Calculated properties

[LDA] (112̄0)-oriented Al₅PAsSb₃ surface in R3m, 6.3 Å film: electron affinity = 4.98 eV
[PBEsol] HfNbCSn in P3̄m1: elastic constant C33 = 276.4 GPa, elastic constant C44 = 113.2 GPa, Poisson's ratio (Hill average) = 0.255, longitudinal speed of sound in a polycrystal = 5.302 km/s, transverse speed of sound in a polycrystal = 3.039 km/s, elastic Debye temperature = 397.0 K
[PBEsol] TiV3C2P2 in P3m1, neutral N interstitial, 32-atom cell: density of states within about 0.4 eV of the Fermi level = 0.436 states/eV per atom
[HSE06] SnMg₄SiO₈ in C2/m, neutral Oᵢ, 28-atom cell, from the pure elements: formation energy = 1.68 eV
[PBEsol] Pd₈PtSr₃ in C2/m, Cd_Pd (7-fold site), 1 in 24: substitution energy = -0.23 eV
[rev-vdW-DF2] cinnabar-type HgSe, Nb_Hg, 1 in 12: lattice constant a = 4.192 Å, lattice constant c = 10.03 Å, mean distance from the doped site to its 2 nearest neighbours = 2.578 Å, change in volume per atom = -3.270 %
[HSE06] RhRuTaGe, (100)-oriented film, about 8 Å thick: computed band gap = 0.00 eV
[HSE06] (100)-oriented SnMgK₂Te₄ surface in I4̄2m, 17.1 Å film: electron affinity = 4.03 eV
[SevenNet-l3i5+D3(BJ) (machine-learned potential)] AlInSe₃ in Cmc2₁, neutral Se_Al, 30-atom cell, from the pure elements: formation energy = 2.87 eV
[SG4] Sc6PAs5 in C2/m, (010) surface, 5.7 Å film (remark: doubtful: it includes the strain energy of another functional's geometry): surface energy = 1.58 J/m²
[optB88-vdW] La2Zn2AsSbO2 in P4mm, Cd substituting for Zn, 1 in 8: computed widest gap near the Fermi level = 0.333 eV, computed gap between filled and empty levels = 0.333 eV
[HSE06] Pt₂Ge in P31m, Ga_Pt (11-fold site), 1 in 18: substitution energy = 0.48 eV
[PBEsol] Sc6Cu5Zn in Cmmm, W substituting for Sc (next to 7 Cu, 6 Sc and 1 Zn), 1 in 18: substitution energy = 2.20 eV
[vdW-DF-cx] Al₂In₄P₅As in Pmm2, Ga_Al (site 1 of 2), 1 in 4 (remark: doubtful): computed widest gap near the Fermi level = 0.867 eV
[LDA] Y₂MgS₄ in Cmc2₁, neutral Fᵢ, 42-atom cell, from the pure elements (remark: doubtful: it includes the strain energy of another functional's geometry): formation energy = -2.49 eV
[PBEsol] PtNaCsAs₂ in C2/c, neutral V_Cs, 30-atom cell: computed widest gap near the Fermi level = 0.720 eV, computed gap between filled and empty levels = 0.000 eV
[HSE06] InGa4AsSb4 in Cm: computed gap between filled and empty levels = 0.466 eV
[SevenNet-0 (machine-learned potential)] Bi₄InSe₇ in P3̄m1, neutral V_Bi (site 1 of 2), 36-atom cell, from the pure elements (remark: doubtful: it includes the strain energy of another functional's geometry): formation energy = 1.25 eV
[PBEsol] Al₂In₂TiHf₃ in I4mm: density of states within about 0.4 eV of the Fermi level = 0.693 states/eV per atom, shear modulus (Hill average) = 57.42 GPa, Young's modulus (Hill average) = 147.2 GPa, highest zone-centre vibration of the computed cell = 327.3 cm⁻¹, energy of mixing from Ti2InAl and Hf2InAl in the P4/mmm structure = 5.581 meV/atom, Poisson's ratio (Hill average) = 0.282
[HSE06] Cd₂GeAs₄ in Pnma, Pb_Ge, 1 in 4: computed widest gap near the Fermi level = 0.576 eV, computed gap between filled and empty levels = 0.576 eV
[AM05] Pt₃Co in Pm3̄m, Ti_Pt, 1 in 24 (remark: doubtful): net spin moment of the cell = 20.35 μB
[PET-MAD-S 1.6 (machine-learned potential)] (100)-oriented RuSrPF surface in P4/nmm, 4.0 Å film: surface energy = 1.23 J/m²
[r2SCAN] Al₂Cr, (001)-oriented film, about 12 Å thick, with Mg for the outermost Al: net magnetic moment = 1.03 μB per atom
[r2SCAN+SOC] Zr₅Si₂As in Fmmm: density of states within about 0.4 eV of the Fermi level = 0.776 states/eV per atom